Crystal	Space group	Case	Theory	Remark	Result
beta-Si3N4	P63/m	Y on Si's site, charge +1, spin 1, about Cs symmetry, nucleus: Si with 4 N at 1.73 to 1.75 Å, 3.32 Å from the atom with the most spin, mean of 2 alike	DD-PBE0 on HSE06 geometries	-	net spin on the atom (in its Voronoi cell) 0.000 electrons
amorphous SiO2 with 4.1×10¹⁴ OH/cm²	-	bis(tert-butylimido)bis(dimethylamido)molybdenum adsorbed on a full inhibitor layer of trimethoxy(propyl)silane (bound by Si(nPr)(OMe)3 + H* → SiC5H13O2* + CH4O; 2.8 per nm²), less one molecule per cell,, simulation cell cross-section 1.45 nm²	r²SCAN+rVV10	not checked against measurements; one patch of a glass that a learned potential made; the slab has a lower form	molecular adsorption energy (negative if bound) -0.98 eV
cyclo[CCHCHCHCHCH]* + O* → cyclo[CCCHCHCHCH]* + OH* on Ru(0001)	-	-	rev-vdW-DF2	-	C-H distance in the transition state (breaking bond) 2.11 Å; H-O distance in the transition state (forming bond) 0.99 Å; magnitude of the transition state's imaginary frequency (rigid slab) 57 cm-1; net Bader charge on the adsorbate in the transition state -1.19 e; zero-point correction to the forward barrier -0.05 eV
NH3 adsorbed on hydroxylated monoclinic ZrO2(-111), with 2.3 terminal OH, 2.3 bridging OH and 2.3 H2O per nm²	-	coverage 0.75 × 10¹⁴ cm⁻², molecular state	r²SCAN+rVV10	-	shortest bond from adsorbate N to surface Zr 2.40 Å; largest change in N-H bond length on adsorption 0.005 Å